First-principles data

Calculations on Sm3(BO3)S3 (P-1) with Boltzmann equation in r2SCAN yield a relative coherence contribution to the lattice thermal conductivity at room temperature (BTE, r2SCAN) of 8.14 %, a lattice thermal conductivity anisotropy ratio κ_max/κ_min at room temperature (BTE, r2SCAN) of 1.42, a lattice thermal conductivity along the least conductive direction at room temperature (BTE, r2SCAN) of 2.65 W m-1 K-1, a mean phonon Γ/ω at room temperature (r2SCAN BTE) of 2.15 % and an average lattice thermal conductivity at room temperature (r2SCAN) of 3.21 W m-1 K-1.